monoclinic HfO2 (P21/c), Mg-C pair (Mg_Hf–C_O), most stable geometry for each charge state by HSE06 (remark: the supercell may bias an open shell's anisotropy; not checked against measurements) → ΔE_f (q = +1, E_F = E_VBM) at a hydrostatic volume change ΔV/V_0 = -1.5% -21 meV, formation enthalpy change of the defect in charge state +1 with -2% equibiaxial strain in the (001) plane, Fermi energy at the valence-band edge -97 meV, strain-induced shift in formation energy for charge state q = +1 with E_F at the valence band maximum, uniaxial stress along [100], ε = -1% 47 meV, strain-induced shift in formation energy for charge state q = +1 with E_F at the valence band maximum, uniaxial stress along [100], ε = +1% -50 meV
4H-SiC (P63mc), O-O pair (O_i–O_C), most stable geometry for each charge state by HSE06 (remark: not checked against measurements) → ΔE_f (q = +2, E_F = E_VBM) at a hydrostatic volume change ΔV/V_0 = -1.5% 190 meV, ΔE_f (q = +2, E_F = E_VBM) at a hydrostatic volume change ΔV/V_0 = +1.5% -188 meV, formation enthalpy change of the defect in charge state +2 with -2% equibiaxial strain in the (001) plane, Fermi energy at the valence-band edge 988 meV, formation enthalpy change of the defect in charge state +2 with +2% equibiaxial strain in the (001) plane, Fermi energy at the valence-band edge -678 meV, change in defect formation energy at -1% strain under uniaxial stress along [100] for charge state +2, most favorable orientation, Fermi level at the VBM 105 meV, change in defect formation energy at +1% strain under uniaxial stress along [100] for charge state +2, most favorable orientation, Fermi level at the VBM -200 meV